FeON (I4/mmm) was studied in r2SCAN, where its energy above hull equals 151 meV/atom, its cohesive energy equals 4.93 eV/atom and its density equals 4.51 g/cm³.
LaNi2In (Pmma) was studied in r2SCAN, where its states at the Fermi level per eV per atom of its element (La 5d) equals 0.59, its states at the Fermi level per eV per atom of its element (La 4f) equals 0.061, its states at the Fermi level per eV per atom of its element (Ni 3d) equals 0.38, its states at the Fermi level per eV per atom of its element (In 5s) equals 0.037 and its states at the Fermi level per eV per atom of its element (In 5p) equals 0.33.